Calculated properties

r²SCAN gives the (110) facet of rock salt CZr in No. 225 (CZr-terminated, with CZr beneath) a surface energy σ of 3.46 J m-2. As measured, CZr (Fm-3m) has a mean surface energy of 0.9 J/m².

r²SCAN gives the (100) surface of Pt3V2S8 in Pbam (ending in S over Pt, S, S, V and S) a surface energy σ of 0.31 J m-2.

r2SCAN+rVV10 gives the (001) facet of orthorhombic I3Np in No. 63 (I-terminated, with NpI, I and I beneath) a surface energy σ of 0.19 J m-2.

r²SCAN predicts that the (110) surface of Pd2HfIn in Fm-3m (ending in Pd2HfIn over Pd2HfIn) has a surface energy σ of 1.47 J m-2.